[r2SCAN+rVV10] tetragonal Hg2GeTe4 (I-4): E_hull = 0.0 meV/atom, cohesive energy = 2.35 eV per atom, density = 7.17 g/cm3, formation energy E_f calculated with spin–orbit coupling (SOC) = -0.137 eV per atom
[r2SCAN] triclinic Rb2SiTe2S (P-1): r2SCAN band gap without spin-orbit coupling = 2.23 eV
[r2SCAN+rVV10] triclinic C14H22I2N2O4PtS2 (P-1): calculated E_gap = 2.75 eV
[r2SCAN] orthorhombic YCoSn2 (Cmcm): principal EFG component Vzz at the Y site = -3.68 ×10²¹ V/m², quadrupole asymmetry parameter for yttrium = 0.76, principal EFG component Vzz at the Co site = 4.87 ×10²¹ V/m², quadrupole asymmetry parameter for cobalt = 1, magnitude of CQ(Co) = 49.4 MHz, highest pure quadrupole resonance frequency of cobalt = 9.47 MHz
[r2SCAN] monoclinic ScHfPd4 (C2/m): magnitude of CQ(Hf) = 497 MHz, highest pure quadrupole resonance frequency of hafnium = 106 MHz
[r2SCAN] tetragonal Hf2TaBi (P4/mmm): N(EF) = 0.61 per eV per atom
[r2SCAN] monoclinic Hf2Cu7 (C2/m): avg. Bader vol. (Hf) = 13.8 Å^3, avg. Bader vol. (Cu) = 13.4 Å^3
[r2SCAN] rhombohedral Ca3Mg7Zn2 (R-3m): calculated E_gap = 0.00 eV
[r2SCAN] rhombohedral Mn4GaGe3 (R3): ρλ along the worst axis = 27.2 ×10⁻¹⁶ Ω m²
[r2SCAN] tetragonal GdCu2Ge2 (I4/mmm): logarithmic derivative of the magnetic moment with respect to volume = 0.02, bulk modulus = 109 GPa
[r2SCAN] rhombohedral Pd2PtAg2 (R-3m): N(EF) = 0.74 per eV per atom
[r2SCAN] tetragonal Ba2Al7Sn (P-4m2): volume per atom = 24.6 A^3/atom